First-principles data

## CsKPdH4 (space group I-4m2, No. 119), Ba replacing Cs (BaCs), 1 in every 4 substituted
r²SCAN+D3(BJ) results
substitution energy: -0.78 eV

## Mo4Al3 (space group I4/mmm, No. 139), Fe replacing Mo (FeMo) (next to 6 Al and 8 Mo), 1 in every 20 substituted
HSE06 hybrid DFT results
substitution energy: 2.00 eV